DFT results

With optB88-vdW//r2SCAN+rVV10, we obtain for the reaction [C2H2N3]* + Hf(NMe2)4 → NMe2* + [C2H2N3]Hf(NMe2)3 (Hf(NMe2)4 = tetrakis(dimethylamido)hafnium) at a full inhibitor layer of 1,2,4-triazole (bound by triazole + OH* → C2H2N3* + H2O; 3.4 per nm²) on amorphous SiO₂ with 4.1 OH/nm² (in-plane cell area 1.45 nm²) (remark: not checked against measurements; from a constrained structure, not a true saddle; one patch of a glass that a learned potential made; the slab has a lower form) an energy of the transition state with respect to the separated reactants of -0.45 eV and an activation barrier relative to the adsorbed state of 0.82 eV. With LC-ωPBE-D3(BJ)/SMD//B3LYP-D4, we obtain for the aqueous cleavage of the Si-N bond of SiH2(NH2)-NHSiH3 (a cluster model of hydrogen-rich nitride or polysilazane) by F⁻ (associative pathway, 3 additional explicit waters, etchant concentration 1 mol/L) (remark: this method missed its lab check; the change with temperature is unreliable; ωB97M-V's Si-N barriers are far below those from measured etch rates) a log10(k_Eyring/s⁻¹) per bond at 80 °C with 1 mol/L etchant of -0.2. Calculations on the initial uptake of HfCl4 after the inhibitor butanethiol (100 Pa; a layer with a one-molecule gap in each cell wherever it stays) on Cu₂O(100) representing native copper oxide (bridging OH density 5.6 nm⁻²) versus a-SiO₂ (OH density 4.1 nm⁻²) (precursor partial pressure 10 Pa) with transition-state theory on rev-vdW-DF2//r2SCAN+rVV10 (no better than guessing on published processes) (remark: this method missed its lab check on sticking probabilities; first steps on ideal surfaces, not a film's selectivity; one patch of a glass that a learned potential made; the slab has a lower form; this approach missed its lab check on selectivity) yield an orders of magnitude in uptake-rate ratio, oxidized Cu over SiO₂, at 350 °C of -10.4. Calculations on the reaction 1/2 Cl2(g) → Cl(surface) on initially bare β-Si₃N₄(101̄0) surface at an adsorbed Cl coverage of 13.6 nm⁻² (1.32 nm² slab cell) with rev-vdW-DF2//r2SCAN+rVV10 (remark: not checked against measurements; a rebuilt layer, which a real surface needn't reach) yield a ΔEr averaged over coverage from 0 to this value of -0.90 eV and a mean ΔE_rxn from 9.1 nm⁻² up to this coverage of 0.48 eV.